DFT results

gaseous WO(NH2)2, name: diamidooxotungsten | ωB97M-V without VV10//ωB97X-D3(BJ) (remark: not checked against measurements) | mean static electronic polarizability: 10.1 Å³